{"formula": "elementary step HCOOH* → CHOH* + O* on I-covered Mo(110) with 5.3 preadsorbed I atoms per nm²", "case": "cell cross-section 1.12 nm^2", "xc": "optB88-vdW//rev-vdW-DF2", "remark": "not checked against measurements", "reaction energy with each species adsorbed separately [eV]": -0.97}
{"formula": "reaction HfH(NH2)CpCl* → HfHCpCl* + NH2* on Hf/N-terminated HfN(100)", "xc": "r2SCAN+rVV10//rev-vdW-DF2", "remark": "this method puts whole depositions too far uphill", "reaction energy with each species adsorbed separately [eV]": 0.71}
{"formula": "reaction Ni(CH3NC(CH3)NCH2)(Me-amd)* → Ni(Me-amd)* + CH3NC(CH3)NCH2* on Al-terminated NiAl(100)", "case": "Me-amd: N,N'-dimethylacetamidinate", "xc": "r2SCAN+rVV10//rev-vdW-DF2", "remark": "this method puts whole depositions too far uphill", "reaction energy with each species adsorbed separately [eV]": -0.49}
{"formula": "reaction AlH3Cl* → AlH3* + Cl* on Al-terminated D023-ZrAl3(110)", "xc": "r2SCAN+rVV10//rev-vdW-DF2", "remark": "this method puts whole depositions too far uphill", "reaction energy with each species adsorbed separately [eV]": -0.34}
{"formula": "amorphous Si3N4 substrate covered with NH2 at 4.3 per nm² and NH at 4.3 per nm²", "case": "etch step (*N)3Si(NH2) + HF(g) + NH3(g) → (*N)3SiF + NH3(g) + NH3(g) (HF replacing NH2, with NH3 as the proton's relay), Si site with initial Si-N bond lengths of 1.73, 1.73, 1.79 and 1.79 Å, cleavage of the 1.73 Å bond, 1.16 nm² surface cell", "xc": "RPBE//r2SCAN+rVV10", "remark": "not checked against measurements; its edge-sharing tetrahedra may be unusually reactive; one patch of a glass that a learned potential made; one site of one small amorphous model; the surface is metastable, as it has a lower form", "E(separated products) − E(separated reactants) [eV]": -1.15, "reaction energy from separated reactants to adsorbed products [eV]": -1.21, "energy required to desorb both gaseous products [eV]": 0.06}
{"formula": "the reaction Al(Me-amd)(CH3)* → Al(Me-amd)* + CH3* on Al/Cu-terminated θ-CuAl2(101)", "case": "Me-amd: N,N'-dimethylacetamidinate", "xc": "RPBE//rev-vdW-DF2", "remark": "this method puts whole depositions too far uphill", "reaction energy with each species adsorbed separately [eV]": 0.14}
{"formula": "reaction Ni(iPr-dad)* → Ni* + iPr-dad* on Al-terminated Ni2Al3(10-11)", "case": "iPr-dad: 1,4-diisopropyl-1,4-diazabutadiene", "xc": "RPBE//rev-vdW-DF2", "remark": "this method puts whole depositions too far uphill; the surface itself rearranges", "reaction energy with each species adsorbed separately [eV]": -0.13}
{"formula": "amorphous InGaZnO4", "case": "reaction Zn-O + H2 → Zn-H + H-O of one molecule with one Zn-O bond, at one 1.97 Å bond picked for a low transition state, with the attacked Zn bonded to 4 O, and the leaving O to 2 Zn and 2 In at angles of 84°, 113° and 166° to the bond", "xc": "PBE0-D3(BJ) on r2SCAN+rVV10 geometries", "remark": "the same calculation in r2SCAN+rVV10 missed its lab check on reaction energies; a learned potential made the glass; other bonds change too; the search is unsure in glasses with a metal; reducing the cations instead may be far more favourable", "energy of reaction from the separated gas molecule and glass, negative when energetically favored [eV]": 0.30}
{"formula": "formation of SiHCl* and H* from adsorbed SiH2Cl on (010)-oriented ScSi with Sc/Si surface termination (Miller indices for c < a < b)", "xc": "optB88-vdW//rev-vdW-DF2", "remark": "not checked against measurements; a pose with a barely broken bond is lower", "reaction energy with each species adsorbed separately [eV]": 0.21}
{"formula": "the reaction Al(EtCp)(CH3)* → Al(EtCp)* + CH3* on Al/Ru-terminated RuAl(110)", "xc": "RPBE//rev-vdW-DF2", "remark": "this method puts whole depositions too far uphill; an adsorbate's ring lies on the surface, and has nearly left its metal", "reaction energy with each species adsorbed separately [eV]": -0.23}
{"formula": "non-crystalline La2O3", "case": "reaction La-O + H2 → La-H + H-O of one molecule with one La-O bond, reaction at one typical 2.86 Å bond, where the attacked La has 8 O ligands and the departing O binds 4 La at 92°, 93° and 159° to that bond", "xc": "r2SCAN+rVV10", "remark": "this method missed its lab check on reaction energies; a learned potential made the glass; other bonds change too; the search is unsure in glasses with a metal; the molecule falls apart with no barrier", "energy of reaction from the separated gas molecule and glass, negative when energetically favored [eV]": 0.44}
{"formula": "amorphous Si2N2O surface with 1.7 NH2/nm², 3.4 OH/nm² and 3.4 NH/nm²", "case": "etch step (*NH)(*O)SiF2 + HF(g) + NH3(g) → (*NH)SiF3 + *OH + NH3(g) (HF breaking the Si-O back bond, with NH3 as the proton's relay; once the site has reacted with 1 HF), reactive Si, pre-reaction bond lengths F 1.58, F 1.60, O 1.62, N 1.68 Å, 1.62 Å bond broken, 1.18 nm² supercell", "xc": "RPBE//r2SCAN+rVV10", "remark": "not checked against measurements; one patch of a glass that a learned potential made; one site of one small amorphous model; the surface is metastable, as it has a lower form", "net energy change from separated reactants to separated products at the best site located [eV]": -0.83}
{"formula": "H2(ads) → 2 H(ads) on Ru(0001) covered with 9.8 NH nm⁻²", "case": "cell cross-section 1.02 nm^2", "xc": "rev-vdW-DF2", "remark": "not checked against measurements", "reaction energy with each species adsorbed separately [eV]": -0.25}
{"formula": "reaction Ti(CH3CH(CH3)O)2* → Ti(CH3CH(CH2)O)(CH3CH(CH3)O)* + H* on Si/Ti-terminated C54-TiSi2(131) (axes a < b < c)", "xc": "RPBE//rev-vdW-DF2", "remark": "this method puts whole depositions too far uphill", "reaction energy with each species adsorbed separately [eV]": 0.54}
{"formula": "elementary step SiHI2* + * → SiHI* + I* on Mo5Si3(110) with Si termination", "xc": "rev-vdW-DF2", "remark": "not checked against measurements", "reaction energy with each species adsorbed separately [eV]": -0.58}
{"formula": "fluorinated (010)-oriented beta-phase Ga2O3, fluorine areal density 11.6×10¹⁴ cm⁻²", "case": "ligand transfer F* + SiCl4 → Cl* + SiFCl3, which hands Cl to a top Ga atom (originally bonded to 3 F and 2 O), 1.37 nm^2 surface supercell", "xc": "HSE06-D3(BJ)//r2SCAN+rVV10", "remark": "not checked against measurements; the ligand ends on another atom; the surface is metastable, as it has a lower form", "ΔE_reaction, most strongly bound state found to noninteracting products [eV]": 0.71}